Computed values

Within r²SCAN+rVV10, a t-HfO2 (100) slab in vacuum (P42/nmc, 8 cation layers) (indexed on a 3.6 × 3.6 × 5.2 Å cell, 2×1 cell, bare) (remark: not checked against measurements; the film left that phase as it relaxed, and what it became depends on the search) is found to have a surface excess energy per unit area relative to the parent crystal, averaged over both sides of 1.642 J/m², a relative energy ΔE referenced to monoclinic P21/c bulk of 598.7 meV per cation and an absolute vacuum-level difference between the two surfaces of 0.00 eV.
Within PBEsol on r²SCAN+rVV10 geometries, a freestanding (111)-oriented ZrO2 thin film 5 cation layers thick, cut from the ferroelectric orthorhombic Pca2_1 phase (polar axis c, at -3% biaxial strain, bare, faces named by its polarization as cut) (remark: not checked against measurements; the film left that phase as it relaxed, and what it became depends on the search) is found to have a (E_slab − N·E_bulk)/(2A), with E_bulk at the same strain as the slab of 0.969 J/m², an energy relative to the unstrained bulk monoclinic (P21/c) phase of 374.7 meV per cation and a vacuum level offset ΔE_vac (positive polar face minus negative polar face) of 0.00 eV.
a free-standing (112) film of 8 cation layers cut from tetragonal (P42/nmc) Hf0.5Zr0.5O2 (indexed on a 3.6 × 3.6 × 5.2 Å cell, Hf and Zr in alternate planes, with 1 × (O replaced by 2 F) on each face per 37 Å² cell) was studied in LDA on r²SCAN+rVV10 geometries (remark: not checked against measurements; the film left that phase as it relaxed, and what it became depends on the search), where its slab excess energy over the bulk crystal and isolated HF and H2O at 0 K, divided by the combined area of both faces equals 0.307 J/m², its energy with respect to the bulk monoclinic (P21/c) phase and isolated HF and H2O molecules at 0 K equals 172.4 meV per cation and its absolute vacuum-level difference between the two surfaces equals 0.00 eV.